Computed values

Crystal & Symmetry & Method & Result \\
\hline
cubic BaAuGe & P213 & r2SCAN & 450 nm reflectance 39 %; 550 nm reflectance 42 %; 633 nm reflectance 42 %; 650 nm reflectance 41 % \\
triclinic CuIn2Se3S & P1 & r2SCAN+rVV10 & mean Bader charge on copper atoms 0.51 e; mean Bader charge on indium atoms 1.14 e; mean Bader charge on selenium atoms -0.65 e; mean Bader charge on sulfur atoms -0.84 e \\